First-principles data

According to PBE, TiGeSi (C2/c) (remark: doubtful: it includes the strain energy of another functional's geometry) has a heat of formation of -0.46 eV per atom.
According to vdW-DF, CdZn2S2Se (P3m1, #156) (remark: doubtful: it includes the strain energy of another functional's geometry) has a heat of formation of -0.73 eV per atom.
At the PBEsol level, CoNi4AlSi4 (Cmmm, #65) shows a heat of formation of -0.49 eV per atom.
At the PET-MAD-S 1.6 (machine-learned potential) level, VNbSe5 (P2/m, #10) shows a heat of formation of -0.43 eV per atom.
At the r2SCAN level, SiC (Pm, #6) (remark: doubtful: it includes the strain energy of another functional's geometry) shows a heat of formation of 0.43 eV per atom. Experimentally, SiC (β, cubic, F-43m) has a formation enthalpy of -65.3 kJ/mol (298 K).
According to vdW-DF-cx, 1T-HfS2 (remark: doubtful: it includes the strain energy of another functional's geometry) has a heat of formation of -1.83 eV per atom.
According to SevenNet-l3i5 (machine-learned potential), TaNbW2Mo2 (Amm2) has a heat of formation of -0.11 eV per atom.
According to PBE+D3, Sb4Se3Te2S (Pm) (remark: doubtful: it includes the strain energy of another functional's geometry) has a heat of formation of -0.36 eV per atom.
According to PET-MAD-S 1.6+D3(BJ) (machine-learned potential), Cs5Ca2As3 (I4/mmm) has a heat of formation of -0.74 eV per atom.
At the LDA level, NbMo2S3Se3 (Cm, #8) (remark: doubtful: it includes the strain energy of another functional's geometry) shows a heat of formation of -1.00 eV per atom.
At the r2SCAN+D3(BJ) level, NbOI2 (C2, #5) shows a heat of formation of -1.63 eV per atom.
At the PBEsol level, Ti3VO8 (C2/m, #12) shows a heat of formation of -2.92 eV per atom.